According to DFT (r2SCAN), TiNbRu4Al2 (#166) has an average DOS within approximately ±0.2 eV of the Fermi level of 0.543 states/eV per atom. According to DFT-PBE, W3Mo (P2/m) (+1.5% uniaxial strain along [100]) has an average DOS within approximately ±0.2 eV of the Fermi level of 0.491 states/eV per atom. At the vdW-DF-C09 level, K2AgF4 (I4/mmm) (+1.5% biaxial strain in the (110) plane, other dimensions held) shows an average DOS within approximately ±0.2 eV of the Fermi level of 0.407 states/eV per atom, a total energy per atom referenced to zero strain of 2.765 meV per atom and an average in-plane stress (tensile positive) of 1.601 GPa. According to revPBE, elemental tantalum (#229) has an average DOS within approximately ±0.2 eV of the Fermi level of 1.296 states/eV per atom and an avg. Fermi velocity vF of 6.125 10⁵ m/s. According to DFT-PBE, LiAg7 (Fm-3m) has an average DOS within approximately ±0.2 eV of the Fermi level of 0.296 states/eV per atom, a VRH shear modulus G of 32.64 GPa, an aggregate Young's modulus Y (VRH) of 86.46 GPa, an elastic stiffness c11 of 105.9 GPa, an elastic stiffness c12 of 70.02 GPa and an elastic stiffness c44 of 48.74 GPa. At the PW91 level, Zr5TaC4 (#156) (4.5 GPa) shows an average DOS within approximately ±0.2 eV of the Fermi level of 0.514 states/eV per atom. According to DFT-PBEsol, Pb2HfRuO6 (#123) has an average DOS within approximately ±0.2 eV of the Fermi level of 0.476 states/eV per atom. According to DFT (r2SCAN), Si4C3Ge (P-4m2) has an average DOS within approximately ±0.2 eV of the Fermi level of 0.159 states/eV per atom.